Simulation summary

The band of the antisymmetric Sn-H stretch of SnH3 bonded to Si (2 modes per cell) at the reacting site after the step SnH4(g) → SnH3* + H* (at an adatom and the nearest rest atom (bare Si and bare Si)) on clean Si(111)-2×2 with adatoms (1.5 nm² supercell) was studied in r²SCAN+rVV10 (remark: the product may have lower forms), where its mean length of the bonds involved in the stretch equals 1.713 angstrom and its Cartesian spring constant between the bonded atoms along the internuclear axis equals 12.5 eV/Å². Within rev-vdW-DF2, the band of the Zn-C stretch of CH2 bonded to C and Zn (one mode per cell) at the reacting site after the step O-H* + ZnEt2 → O-ZnEt* + C2H6 on hydroxylated monoclinic HfO2(-111), with 2.3 terminal OH and 2.3 bridging OH per nm² (1.3 nm² cell) (remark: the product may have lower forms) is found to have a mean length of the bonds involved in the stretch of 1.949 angstrom. Within rev-vdW-DF2, the band of the O-H stretch of hydrogen-bonded OH bonded to Si (the lower in wavenumber of 2 such; one mode per cell) at the reacting site before the step O-H* + SiH3(NiPr2) → O-SiH3* + HNiPr2 on amorphous SiO₂ surface carrying 4.1 × 10¹⁴ OH/cm² (1.5 nm² supercell) (remark: one small patch, and a learned potential made the glass) is found to have a mean length of the bonds involved in the stretch of 0.985 angstrom. Within rev-vdW-DF2, the band of the C-C stretch of CH3 bonded to C (mixed with the rock of CH3 bonded to C; N-C stretch of CH3 bonded to N; the higher in wavenumber of 2 such; one mode per cell) at the reacting site after the step Hf(NEtMe)4 → Hf(NEtMe)3* + NEtMe* on clean (0001) surface of the β polymorph of Si₃N₄ (1.5 nm² supercell) (remark: the product may have lower forms) is found to have a mean length of the bonds involved in the stretch of 1.524 angstrom. Within GGA-PBEsol, the band of the O-H stretch of OH bonded to two Al (the lower in wavenumber of 2 such; one mode per cell) at the reacting site before the step O-H* + SiH3(NSi2H6) → O-SiH3* + disilazane on hydroxylated α-Al2O3(0001), with 15.3 bridging OH per nm² (1.4 nm² cell) is found to have a mean length of the bonds involved in the stretch of 0.973 angstrom. Within rev-vdW-DF2, the band of the Al-N stretch of NH bonded to Al and Hf (mixed with the motion of the slab's own bonds; one mode per cell) at the reacting site after the step N-H* + Hf(NEtMe)4 → N-Hf(NEtMe)3* + HNEtMe on AlN(101̄0) with NH₂ and H coadsorbed one per site on all first-layer Al and N atoms respectively (0.9 nm² supercell) (remark: the product may have lower forms) is found to have a mean length of the bonds involved in the stretch of 1.831 angstrom.